At the DFT (r2SCAN) level, Mg-doped wurtzite Al0.67Sc0.33N with 12.5% cation substitution and compensating N vacancies on 4.17% of N sites (stress-free, one quasi-random Al26Sc16Mg6N46 cell, lowest unconstrained path found for polarization reversal in 48 formula units) (remark: not checked against measurements; its saddle is one of uniform reversal) shows a polarization reversal barrier of 16.2 meV per formula unit.
At the DFT (LDA) level, polar orthorhombic (Pca21) ZrO2 with La on 3.12% of the cation sites and F on 1.56% of the anion sites (stress-free, one quasi-random Zr31LaO63F cell, uniform polarization reversal through the tetragonal structure) (remark: not checked against measurements) shows a polarization reversal barrier of 35.2 meV per formula unit, a total energy change on polarization reversal with the dopant configuration frozen of 1.8 meV per formula unit and a P_s along c (ΔP/2) of 53.6 μC/cm².
At the DFT-PBEsol level, polar orthorhombic ZrO2 (space group 29) with cation-site Sc at 6.25% and compensating O vacancies on 1.56% of the O sublattice (stress-free, one quasi-random Zr30Sc2O63 cell, lowest unconstrained path found for polarization reversal in 32 formula units) (remark: not checked against measurements; its saddle is one of uniform reversal) shows a polarization reversal barrier of 27.7 meV per formula unit.
According to HSE06 on r2SCAN+rVV10 geometries, La,Ti-codoped polar orthorhombic (Pca2_1) ZrO2 with La on 6.25% and Ti on 3.12% of the cation sites and compensating vacancies on 1.56% of the O sites (stress-free, one quasi-random Zr29La2TiO63 cell, uniform polarization reversal through the tetragonal structure) (remark: not checked against measurements) has a polarization reversal barrier of 18.4 meV per formula unit.
According to HSE06 on r2SCAN+rVV10 geometries, polar orthorhombic Hf0.5Zr0.5O2 (space group 29) with cation-site B at 12.5% and compensating O vacancies on 3.12% of the O sublattice (stress-free, one quasi-random Hf14Zr14B4O62 cell, lowest unconstrained path found for polarization reversal in 32 formula units) (remark: not checked against measurements) has a polarization reversal barrier of 63.4 meV per formula unit.
According to r2SCAN+rVV10, polar orthorhombic (Pca21) ZrO2 with Y on 12.5% of the cation sites and Nb on 12.5% of the cation sites (stress-free, one quasi-random Zr24Y4Nb4O64 cell, uniform polarization reversal with oxygen crossing the cation planes, through Pbcm) (remark: not checked against measurements) has a polarization reversal barrier of 116.2 meV per formula unit, a total energy change on polarization reversal with the dopant configuration frozen of 0.6 meV per formula unit and a P_s along c (ΔP/2) of 66.9 μC/cm².
At the DFT (r2SCAN) level, cation-codoped polar orthorhombic HfO2 containing Lu (6.25% of cation sites) and Nb (6.25% of cation sites) (stress-free, one quasi-random Hf28Lu2Nb2O64 cell, uniform polarization reversal through the tetragonal structure) (remark: not checked against measurements) shows a polarization reversal barrier of 69.3 meV per formula unit, a total energy change on polarization reversal with the dopant configuration frozen of -2.3 meV per formula unit and a P_s along c (ΔP/2) of 52.1 μC/cm².
According to HSE06 on r2SCAN+rVV10 geometries, Y-substituted wurtzite AlN (8.33% of all cation sites) with substitution limited to every second c-plane cation layer (stress-free, Al44Y4N48 cell, lowest unconstrained path found for polarization reversal in 48 formula units) (remark: not checked against measurements) has a polarization reversal barrier of 78.6 meV per formula unit.
According to DFT (r2SCAN), wurtzite-structure GaN with 33.3% of its cation sites occupied by Y (stress-free, one quasi-random Ga32Y16N48 cell, lowest unconstrained path found for polarization reversal in 48 formula units) (remark: not checked against measurements) has a polarization reversal barrier of 47.4 meV per formula unit.
At the DFT (r2SCAN) level, wurtzite GaN with Mg on 8.33% of the cation sites and O on 8.33% of the anion sites (stress-free, one quasi-random Ga44Mg4N44O4 cell, uniform polarization reversal through the layered hexagonal structure) (remark: not checked against measurements) shows a polarization reversal barrier of 419.1 meV per formula unit and a total energy change on polarization reversal with the dopant configuration frozen of 0.2 meV per formula unit.
At the DFT-PBEsol level, polar orthorhombic ZrO2 (space group 29) with cation-site Gd at 6.25% and compensating O vacancies on 1.56% of the O sublattice ((111) film at +2% biaxial strain, one quasi-random Zr30Gd2O63 cell, uniform polarization reversal with oxygen crossing the cation planes, through Pbcm) (remark: not checked against measurements) shows a polarization reversal barrier of 156.1 meV per formula unit, a total energy change on polarization reversal with the dopant configuration frozen of -0.9 meV per formula unit and a P_s along c (ΔP/2) of 71.4 μC/cm².
According to DFT (LDA), wurtzite-structure GaN with 4.17% of its cation sites occupied by B ((0001) film at +3% biaxial strain, one quasi-random Ga46B2N48 cell, lowest unconstrained path found for polarization reversal in 48 formula units) (remark: not checked against measurements) has a polarization reversal barrier of 100.6 meV per formula unit.
At the HSE06 on r2SCAN+rVV10 geometries level, Pca2₁ ZrO2 with 6.25% Ti on the cation sites ((111) film at -2% biaxial strain, one quasi-random Zr30Ti2O64 cell, uniform polarization reversal with oxygen crossing the cation planes, through Pbcm) (remark: not checked against measurements) shows a polarization reversal barrier of 130.1 meV per formula unit.
At the HSE06 on r2SCAN+rVV10 geometries level, cation-codoped polar orthorhombic Hf0.5Zr0.5O2 containing Y (12.5% of cation sites) and Ta (12.5% of cation sites) (stress-free, one quasi-random Hf12Zr12Y4Ta4O64 cell, lowest unconstrained path found for polarization reversal in 32 formula units) (remark: not checked against measurements) shows a polarization reversal barrier of 23.0 meV per formula unit.
At the DFT (r2SCAN) level, Pca2₁ HfO2 with 6.25% Ti on the cation sites ((111) film at 0% biaxial strain, one quasi-random Hf30Ti2O64 cell, uniform polarization reversal with the polar and spacer layers swapping roles) (remark: not checked against measurements) shows a polarization reversal barrier of 49.0 meV per formula unit, a total energy change on polarization reversal with the dopant configuration frozen of 0.0 meV per formula unit and a P_s along c (ΔP/2) of 51.3 μC/cm².
At the DFT-PBEsol level, wurtzite-structure GaN with 41.7% of its cation sites occupied by Sc (stress-free, one quasi-random Ga28Sc20N48 cell, uniform polarization reversal through the layered hexagonal structure) (remark: not checked against measurements) shows a polarization reversal barrier of 119.0 meV per formula unit and a total energy change on polarization reversal with the dopant configuration frozen of -1.3 meV per formula unit.